First-principles data

compound  space group  case  method  remark  result
HfZrO₄ (HZO)  Pc  Ag substituting for Hf, net spin 1 μB at charge -2 and 0 μB at charge -3  r²SCAN  -  ΔQ (-2/-3) 1.78 amu^½ Å; maximum atomic displacement between charge states -2 and -3 0.15 Å
wurtzite gallium(III) nitride  -  pair made of In substituting for Ga and a Ga-site vacancy, net spin 1 μB at charge -2 and 0 μB at charge -3  HSE06  -  ΔQ (-2/-3) 1.70 amu^½ Å; maximum atomic displacement between charge states -2 and -3 0.09 Å
4H-SiC  P63mc  B on C's site next to Mg on Si's site, on the hexagonal site of Si and the quasi-cubic site of C, net spin 1 μB at charge 0 and 0 μB at charge -1  HISS  one charge is never the lowest (negative U)  ΔQ (0/-1) 0.89 amu^½ Å; maximum atomic displacement between charge states 0 and -1 0.09 Å
rutile stannic oxide  -  Tc substituting for Sn, net spin 1 μB at charge +2 and 2 μB at charge +1  HSE06  -  ΔQ (+2/+1) 1.40 amu^½ Å; maximum atomic displacement between charge states +2 and +1 0.08 Å
Zn on Si's site near the interface of amorphous SiO₂ on amorphous InGaZnO₄ (model 2)  -  1.9 Å into the amorphous SiO2 from interface 2, at a site bonded to 4 O  HSE06  one site in one model; a metastable level; includes a wider rearrangement of the stack; involves a charge at which the stack's own anions bond to each other; this method missed its lab check; includes rebonding  ΔQ (0/-1) 22.6 amu^½ Å
α-aluminum oxide  -  Cu substituting for Al, net spin 2 μB at charge 0 and 1 μB at charge -1  DD-r²SCAN  -  ΔQ (0/-1) 1.49 amu^½ Å; maximum atomic displacement between charge states 0 and -1 0.12 Å
diamond cubic silicon  Fd3̄m  pair made of a C substitutional and the Fe interstitial, net spin 3 μB at charge +1 and 2 μB at charge 0, in a metastable form at charge +1  DD-r²SCAN  the pair isn't bound at some charges  ΔQ (+1/0) 1.17 amu^½ Å; maximum atomic displacement between charge states +1 and 0 0.11 Å
orthorhombic HfO₂ (hafnia)  Pca2₁  N substituting for O, on the O site with 4 Hf neighbours at a mean 2.18 Å, net spin 0 μB at charge +7 and 1 μB at charge +6  DD-r²SCAN  it has rearranged away from the named sites; one charge is never the lowest (negative U); an unsure charge correction; a lower structure may be missing  ΔQ (+7/+6) 7.58 amu^½ Å; maximum atomic displacement between charge states +7 and +6 0.81 Å
baddeleyite (zirconium dioxide)  -  As substituting for O, on the O site with 3 Zr neighbours at a mean 2.09 Å, net spin 0 μB at charge +3 and 1 μB at charge +2, in a metastable form at charge +3  DD-r²SCAN  it has rearranged away from the named sites; one charge is never the lowest (negative U)  ΔQ (+3/+2) 4.97 amu^½ Å; maximum atomic displacement between charge states +3 and +2 0.55 Å
beta-silicon nitride  -  pair made of P substituting for Si and a N-site vacancy, on the N site with 3 Si neighbours at a mean 1.74 Å, net spin 1 μB at charge -1 and 0 μB at charge -2  DD-r²SCAN  one charge is never the lowest (negative U)  ΔQ (-1/-2) 2.87 amu^½ Å; maximum atomic displacement between charge states -1 and -2 0.38 Å
monoclinic InGaZnO₄ (IGZO)  P2/m  pair made of a Ga-on-Zn antisite defect and W substituting for In, with its cations ordered, on the In site with 6 O neighbours at a mean 2.19 Å, net spin 1 μB at charge +3 and 2 μB at charge +2  r²SCAN  the pair isn't bound at some charges  ΔQ (+3/+2) 1.85 amu^½ Å; maximum atomic displacement between charge states +3 and +2 0.13 Å
wurtzite AlN  P63mc  Sb on N's site, net spin 0 μB at charge 0 and 1 μB at charge -1  r²SCAN  one charge would lose its carrier to a band  ΔQ (0/-1) 2.32 amu^½ Å; maximum atomic displacement between charge states 0 and -1 0.19 Å